DFT results

MgZn5O6 [R3, #146], neutral vacancy on the Zn sublattice (site 3 of 3), 24-atom cell, from the pure elements
functional: PW91
remark: doubtful: it includes the strain energy of another functional's geometry
formation energy: 5.59 eV

Zr3Ti2Si3 [P63/mcm, #193], neutral vacancy on the Ti sublattice, 32-atom cell, from the pure elements
functional: SevenNet-l3i5 (machine-learned potential)
formation energy: 2.97 eV